Simulation summary

ordered W0.5Mo0.5S1.25Te0.75 (space group P3m1), ε_[11-20] = -0.8%, uniaxial
functional: DFT (LDA)
remark: doubtful: the gap is so narrow that the bands may be crossed or inverted
calculated smallest direct gap: 0.776 eV

SrSi4O9 (space group P-6c2)
functional: M05-2X
calculated smallest direct gap: 9.674 eV

NaLiWO4 (space group I-4), lattice parameters set to NaLiCrO4 values
functional: DD-RSH-CAM
calculated smallest direct gap: 9.514 eV

ordered In0.8Ga0.2P0.6As0.4 (space group Cm)
functional: evGW0@r²SCAN
calculated smallest direct gap: 1.210 eV

RbNaZnS2 (space group C2/c)
functional: hybrid DFT (HSE06)
calculated smallest direct gap: 3.419 eV

Ba2CaRuSe6 (space group I4/m), -1.2% biaxial strain in the (001) plane
functional: hybrid DFT (HSE06)
calculated smallest direct gap: 1.280 eV
largest spin moment on one atom: 0.000 μB

C5H7Br2N5 (space group Pnma)
functional: sX-LDA
calculated smallest direct gap: 3.353 eV

C20H14F4O4 (space group P-1), at a pressure of 2 GPa
functional: DD-r²SCANH
calculated smallest direct gap: 4.713 eV

C16H8S3 (space group P212121)
functional: HSE06+D3(BJ)
calculated smallest direct gap: 3.685 eV
hole mass (harmonic mean over directions): 4.244 m_e

CsKSb3 (space group Fmmm)
functional: hybrid DFT (HSE06)
calculated smallest direct gap: 0.292 eV

Cu2SiSe3 (space group Cc)
functional: LDA+U
calculated smallest direct gap: 0.593 eV

Au2GeO3 (space group Cc)
functional: TASK
calculated smallest direct gap: 1.271 eV

CsRbLi2Br4 (space group Imm2), +1.2% shear strain between [100] and [010]
functional: r²SCAN+D3(BJ)
calculated smallest direct gap: 4.960 eV

Cs2CaZn2S4 (space group C2/m), uniaxial ε_[010] = +2%, ε_⊥ = 0
functional: hybrid DFT (HSE06)
calculated smallest direct gap: 3.564 eV
hole mass (harmonic mean over directions): 0.981 m_e
energy relative to the unstrained cell: 2.172 meV/atom
uniaxial stress, positive in tension: 1.259 GPa

Mg2CdZn4O7 (space group R3m), ε_[0001] = -4.5%, uniaxial
functional: hybrid DFT (HSE06)
calculated smallest direct gap: 2.120 eV

ordered Pb2MgSe2.5Te0.5 (space group P-3m1)
functional: hybrid DFT (HSE06)
calculated smallest direct gap: 0.892 eV
hole mass (harmonic mean over directions): 0.165 m_e
shear modulus (Hill average): 29.01 GPa
Young's modulus (Hill average): 73.59 GPa
elastic constant C11: 85.45 GPa
elastic constant C12: 33.25 GPa